Calculated properties

PBEsol gives Ge6Si5C3 [Cm] a heat of formation of 0.33 eV atom⁻¹. PBEsol gives Ni4Si [P4/nmm] a ρ_calc of 7.684 g/cm3, a nearest-neighbor distance averaged over all atoms of 2.288 angstrom, a lattice parameter a of 3.594 angstrom, a c lattice constant of 8.793 angstrom and a mean radius of the first coordination shell around the nickel site of 2.394 angstrom.